DFT results

N3Nb2V4 (C2); DFT (LDA); formation energy -1.2 eV per atom
HfZrO4 (HZO) (I-4m2), under 5 GPa pressure; hybrid DFT (HSE06); theoretical band gap 5.5 eV
HfZr2C (Cmmm); PBEsol+SOC; density of states within about 0.2 eV of the Fermi level 0.606 states/eV per atom
AgAlZr (P-6m2), uniaxially strained by -0.75% along [0001]; DFT (PBEsol); density of states within about 0.2 eV of the Fermi level 0.723 states/eV per atom; mean Fermi velocity 3.492 10⁵ m/s; energy relative to the unstrained cell 0.395 meV/atom; uniaxial stress, positive in tension -0.490 GPa